First-principles data

Within r2SCAN, Sm₃Co₂Ge₄ (samarium cobalt germanide) (C2/m) is found to have a hardening of the highest Raman-active phonon for 1% linear compression of 13.6 1/cm.
AgAl5S8 (F-43m) was studied in r2SCAN, where its hardening of the highest Raman-active phonon for 1% linear compression equals 19.1 1/cm.
Within r2SCAN, B20 cobalt monosilicide is found to have a hardening of the highest Raman-active phonon for 1% linear compression of 22.2 1/cm.
Within r2SCAN+rVV10, AgIn₃Sb₂Te₂ (P4̄m2) is found to have a hardening of the highest Raman-active phonon for 1% linear compression of 6.29 1/cm.
Sc₂GeTe₄ (C2/m) was studied in r2SCAN, where its hardening of the highest Raman-active phonon for 1% linear compression equals 6.42 1/cm.
Hf₂CuGe₂ (hafnium copper germanide) (C2/m) was studied in r2SCAN, where its hardening of the highest Raman-active phonon for 1% linear compression equals 15.6 1/cm.
Within r2SCAN, HfPtGe (Pnma) is found to have a hardening of the highest Raman-active phonon for 1% linear compression of 13.8 1/cm.
Cu₂BeGeTe₄ (I4̄) was studied in r2SCAN, where its hardening of the highest Raman-active phonon for 1% linear compression equals 22.9 1/cm.
Within r2SCAN, MoGe2 (P6222) is found to have a hardening of the highest Raman-active phonon for 1% linear compression of 11.2 1/cm.
Within r2SCAN, SrPtGe (strontium platinum germanide) (Pnma) is found to have a hardening of the highest Raman-active phonon for 1% linear compression of 10.6 1/cm.
Within r2SCAN, CaLa3Si8 (P-4m2) is found to have a hardening of the highest Raman-active phonon for 1% linear compression of 17.6 1/cm.
Within r2SCAN+rVV10, AgCdInSe₃ (silver cadmium indium selenide) (Cm) is found to have a hardening of the highest Raman-active phonon for 1% linear compression of 8.83 1/cm.